DFT results

stillwellite-type BBaO₅P by r²SCAN+rVV10 -> density 4.24 g/cm³, energy above competing phases -27 meV/atom, cohesive energy 6.25 eV/atom
Nb₃C (niobium carbide) (P6₃22) by G0W0@r²SCAN -> lifetime of electrons at 2 eV by G0W0 5.8 fs, inelastic mean free path of electrons at 2 eV by G0W0 2.0 nm, inelastic mean free path of electrons at 5 eV by G0W0 0.5 nm, lifetime of holes at 2 eV by G0W0 4.6 fs, inelastic mean free path of holes at 2 eV by G0W0 0.9 nm
ScMgSn (I4/mmm) by r2SCAN -> spin polarisation of the current, negative for the minority spin 0.00 %, lowest plasma frequency of any direction 1.94 eV, highest plasma frequency of any direction 3.25 eV, resistivity times mean free path 29.5 10⁻¹⁶ Ω m², resistivity times mean free path, along the best axis 23.5 10⁻¹⁶ Ω m², resistivity times mean free path, along the worst axis 59.4 10⁻¹⁶ Ω m²
NiO₄S (Pnma) by r²SCAN+U -> density 3.89 g/cm³, energy above competing phases 8 meV/atom [lab value: NiO4S (orthorhombic, Cmcm): density = 4.01 g/cm³ (298 K)]
TaPd intermetallic (P4/nmm) by r2SCAN -> shear modulus 78 GPa, Young's modulus 209 GPa
Cu₂ZnIn₂S₅ (copper zinc indium sulfide) (Cm) by HSE06 -> highest vibration at Γ, without the longitudinal shift, in HSE06 354 cm⁻¹, strength of the strongest infrared line in HSE06 419 km/mol per formula unit, strength per volume of all the infrared lines in HSE06 11.65 km/mol per Å³, share of the strongest infrared line in the strength of all, in HSE06 17 %, frequency of the strongest infrared line in HSE06 229 cm⁻¹
LuMoO₄ (lutetium molybdenum oxide) (P1̄) by DD-r²SCANH with spin-orbit coupling -> excess of the least direct gap over the band gap by DD-r2SCANH 0.09 eV
Mn₃Ru intermetallic (P4/mmm) by r²SCAN+DMFT at 600 K with a fixed double counting -> resistivity's change with a tenth of the assumed scattering rate 4 %, paramagnet's power factor at 600 K by DMFT 0.0 μW/(cm K²), paramagnet's electronic thermal conductivity at 600 K by DMFT 14.4 W/(m K)
PtAl₅ intermetallic (I4/mcm) by r2SCAN -> density 5.44 g/cm³, energy above competing phases 36 meV/atom, cohesive energy 4.39 eV/atom, states at Fermi level 0.17 per eV per atom
Hf3TiO8 (I-42m) by r²SCAN+rVV10 -> formation energy -3.7 eV/atom
ordered Mg₀.₁₂₅Cd₀.₈₇₅O (P3m1) by perturbation theory (r²SCAN) -> electronic permittivity, as AMSET was given it 5.6
Ho6RuO12 (R-3) by r2SCAN (remark: 4f moments left out; the magnetic order is undecided) -> magnetic moment 0.1 μB/atom
TiAl3-type Ga₃Nb by r2SCAN -> width of the hyperbolic range of photon energy 0.00 eV, chroma C* 5, lightness L* 77, redness a* 3, yellowness b* -4, least plasma energy over polarisations 2.09 eV
AgZn2InS4 (I-42m), (001) surface by r²SCAN+rVV10 -> surface energy 0.8 J/m2
In₃Te₄ (indium telluride) (C2/m) by Eliashberg theory (on r²SCAN's linear response, with PBEsol's spin-orbit correction) -> Sommerfeld coefficient γ in r2SCAN, with any correction for spin-orbit coupling 5.43 mJ/(mol K²), superconducting temperature by anisotropic Eliashberg theory in r2SCAN, with any correction for spin-orbit coupling 0.9 K, electron-phonon coupling λ 0.55, superconducting temperature by isotropic Eliashberg theory 0.8 K, London penetration depth without defects in r2SCAN, with any correction for spin-orbit coupling 74 nm, coherence length without defects in r2SCAN, with any correction for spin-orbit coupling 857 nm [lab value: In3Te4 (R-3m): superconducting temperature = 1.25 K]
ordered Zr₀.₇₅Ti₀.₂₅N(011̄8) slab (R3̄m) by r2SCAN -> surface energy 1.5 J/m2